compound & space group & case & functional & remark & result \\
\hline
Mn$_{2}$CoPtNi$_{2}$Al$_{2}$ & No. 115 & Mo substitutional on Mn, sublattice concentration 1/8 & PBEsol & - & substitution energy 0.88 eV \\
ordered In$_{0.2}$Al$_{0.8}$P$_{0.2}$Sb$_{0.8}$ & No. 82 & - & r2SCAN & - & volume 28.3 Å³ per atom \\
Co$_{2}$PtNi$_{2}$Al$_{5}$ & No. 99 & neutral Al-site vacancy (next to 8 Co), vs. pure elements, 40 atoms/cell & HSE06 & doubtful: it includes the strain energy of another functional's geometry & defect formation energy 3.31 eV \\
Sr2AgGa4Ge3 & C222 & Al substituting for Ge (4-fold site), 1 in 9 & r2SCAN & - & substitution energy -0.34 eV \\
Sr$_{2}$TiOsO$_{6}$ & No. 225 & neutral Sr-site vacancy, simulation box of 40 atoms & r2SCAN & - & mean outward shift of the defect site's first shell of neighbours 0.049 Å; largest shift of a host atom 0.070 Å \\
Ag$_{2}$V$_{2}$TiS$_{6}$ & No. 12 & - & r2SCAN & - & calculated band gap 0.00 eV \\
BaYPt2P2 & P-3m1 & - & AM05 & - & density of states within about 0.4 eV of the Fermi level 0.358 states/eV per atom \\
hexagonal K$_{3}$Bi(0001) & No. 194 & 21.7 Å slab & LDA & - & calculated band gap 0.17 eV \\
Li$_{2}$SrSnSe$_{4}$(100) & No. 121 & 3.5 Å slab & HSE06 & - & mean distance to the nearest neighbour 2.527 Å; distance between the film's outermost nuclei 2.541 Å; shortest distance between two atoms 2.419 Å \\
Ga2AlP3 & Cc & (010) surface, 11.6 Å film & PBEsol & - & surface energy 0.97 J/m² \\
MgZrCo4 & F-43m & Sn substituting for Mg, 1 in 4 & HSE06 & - & density of states within about 0.4 eV of the Fermi level 0.373 states/eV per atom; spin polarisation near the Fermi level -0.28 %; net spin moment of the cell 25.9 μB; largest spin moment on one atom 1.963 μB \\
AgHS & No. 40 & - & HSE06 & doubtful: it relaxed to a cell whose proportions differ from the given one's by over 8% & calculated widest gap near the Fermi level 1.902 eV; calculated gap between filled and empty levels 1.902 eV \\
Hf3W3C4Si2 & P3m1 & Nb substituting for Hf (site 2 of 3), 11.1% Nb & r2SCAN & doubtful: the cells may differ in a second way, such as a distortion that only some of them made, so their differences needn't come from the stated change & lattice constant a 3.212 Å; mean distance from the doped site to its 3 nearest neighbours 2.322 Å; change in volume per atom -0.095 % \\
Sr$_{2}$CaO$_{3}$ & No. 70 & - & PBEsol & - & energy of formation -2.89 eV per atom \\
LuH2Br & R-3m & sheet, 2 layers & rev-vdW-DF2 & - & ionization potential 4.83 eV \\
FeCoPd$_{6}$ & No. 123 & - & r2SCAN & - & density of states within about 0.4 eV of the Fermi level 0.819 states/eV per atom; spin polarisation near the Fermi level -46.86 %; largest spin moment on one atom 3.508 μB \\
ScHfIrCo & No. 216 & - & BEEF-vdW & doubtful: it includes the strain energy of another functional's geometry & energy of formation -0.74 eV per atom \\
Hf$_{4}$ZnGaN$_{2}$ & No. 187 & neutral Ga-site vacancy, simulation box of 32 atoms & r2SCAN+SOC & - & density of states within about 0.4 eV of the Fermi level 0.398 states/eV per atom \\
CaScPt$_{2}$Ga$_{2}$(11-20) & No. 164 & 4.4 Å slab & r2SCAN & - & work function 3.96 eV \\
NbCu$_{2}$Zn$_{3}$(110) & No. 123 & 6.0 Å slab & GAM & doubtful & density of states within about 0.2 eV of the Fermi level 0.715 states/eV per atom \\
Pd$_{6}$SnTe$_{2}$(10-10) & No. 189 & 12.9 Å slab & r2SCAN & - & density of states within about 0.2 eV of the Fermi level 0.374 states/eV per atom \\
Ga6P5As & P31m & (10-10) surface, 17.4 Å film & PBEsol & - & calculated band gap 1.22 eV \\
RaCd2Sb2 & P-3m1 & (10-11) surface, 11.1 Å film & HSE06 & - & mean distance to the nearest neighbour 2.993 Å; distance between the film's outermost nuclei 8.294 Å; shortest distance between two atoms 2.788 Å \\
Cs2AgAuBr6 & I4/mmm & - & r2SCAN & - & density 5.071 g/cm³; mean distance to the nearest neighbour 2.772 Å; lattice constant a 7.681 Å; lattice constant c 11.66 Å; mean distance from Br to its nearest neighbour 2.499 Å \\
La2Rh3Ge & R-3m & neutral Rh-on-Ge antisite, 24-atom cell, from the pure elements & SevenNet-l3i5 (machine-learned potential) & - & defect formation energy 0.93 eV \\
CdAl2S3Se & P1 & neutral Cd vacancy, 35-atom cell, from the pure elements & PBEsol & - & defect formation energy 3.67 eV \\
Nb$_{3}$WMo$_{4}$ & No. 123 & - & r2SCAN & - & energy of formation -0.12 eV per atom \\
BaTeSe(010) & No. 44 & 11.0 Å slab & PET-MAD-S 1.6 (machine-learned potential) & - & surface energy 0.38 J/m² \\
Sr$_{3}$Cr$_{2}$O$_{8}$(100) & No. 5 & 12.9 Å slab & HSE06 & doubtful: the run may have ended in a false, metastable or unconverged electronic or spin state & calculated band gap 0.00 eV \\
Mn$_{2}$Rh$_{3}$Ge & No. 65 & - & PBEsol & - & longitudinal speed of sound in a polycrystal 5.723 km/s; transverse speed of sound in a polycrystal 2.976 km/s; elastic Debye temperature 416.1 K \\
La$_{3}$ZnIn$_{2}$(10-10) & No. 164 & 14.1 Å slab & SCAN+rVV10 & - & work function 3.16 eV \\
Ca$_{6}$FeN$_{5}$ & No. 193 & neutral Cu interstitial, simulation box of 24 atoms & r2SCAN & - & density of states within about 0.4 eV of the Fermi level 0.183 states/eV per atom; spin polarisation near the Fermi level 84.61 %; net spin moment of the cell 5 μB; largest spin moment on one atom 1.954 μB \\